First-principles data

Ca2Ir3PdAs4 in P-4m2; r2SCAN; plasma energy 3.82 eV; vF,rms 5.20 ×10⁵ m/s; ρ·λ 18.0 ×10⁻¹⁶ Ω m²; smallest intraband plasma frequency 2.14 eV; maximum plasma frequency 4.43 eV; ρ0λ along the best axis 13.5 ×10⁻¹⁶ Ω m²
Ba2MgBi3 in Pnma; r2SCAN+rVV10; plasma energy 2.11 eV; vF,rms 4.38 ×10⁵ m/s; ρ·λ 50.6 ×10⁻¹⁶ Ω m²; smallest intraband plasma frequency 0.93 eV; maximum plasma frequency 3.21 eV; ρ0λ along the best axis 23.8 ×10⁻¹⁶ Ω m²
FeRu3Ga2 in P4/mmm; r2SCAN; plasma energy 4.02 eV; vF,rms 3.23 ×10⁵ m/s; ρ·λ 12.1 ×10⁻¹⁶ Ω m²; smallest intraband plasma frequency 3.27 eV; maximum plasma frequency 4.35 eV; ρ0λ along the best axis 10.7 ×10⁻¹⁶ Ω m²
Y2In3Si in Pmm2; r2SCAN; plasma energy 3.68 eV; vF,rms 5.65 ×10⁵ m/s; ρ·λ 22.0 ×10⁻¹⁶ Ω m²; smallest intraband plasma frequency 3.52 eV; maximum plasma frequency 3.81 eV; ρ0λ along the best axis 20.0 ×10⁻¹⁶ Ω m²